* dimerized (100) surface of Si<sub>0.5</sub>Ge<sub>0.5</sub> with (2×1) periodicity and one hydrogen atom adsorbed on each dimer atom, surface Ge atom (bonded to H, Si and Ge, and to In of the adsorbate; 0.2 Å above the adsorbate-free surface's top heavy atom; one of 2 alike) beside reacted InMe3 (split into CH3In (on Ge) and 2 × CH3 (on Si)), adsorbate coverage of 0.82 per nm²: r2SCAN on r2SCAN+rVV10 geometries (remark: one random arrangement of the alloy; other products may be lower) ground-state Bader charge of Ge 0.01 e, net Bader charge of the core-ionized germanium atom, core-hole charge included -0.33 e
* bare Ge(100) in the p(2×2) buckled-dimer reconstruction, surface Ge atom (bonded to 3 Ge, and to O of the adsorbate; 0.6 Å below the adsorbate-free surface's top heavy atom) beside intact adsorbed HCOOH, adsorbate coverage of 0.78 per nm²: r2SCAN on r2SCAN+rVV10 geometries ground-state Bader charge of Ge 0.30 e, net Bader charge of the core-ionized germanium atom, core-hole charge included 0.11 e
* rutile GeO<sub>2</sub> (space group P4<sub>2</sub>/mnm), oxygen divacancy, charge 0, atom: Ge with 3 O at 1.87 to 1.96 Å, 1.3 Å from the defect: r2SCAN meta-GGA (remark: the vacancy's electrons may be shared out unevenly) ground-state Bader charge of Ge 1.49 e, Ge Bader charge variation ΔQ with respect to the perfect lattice -1.09 e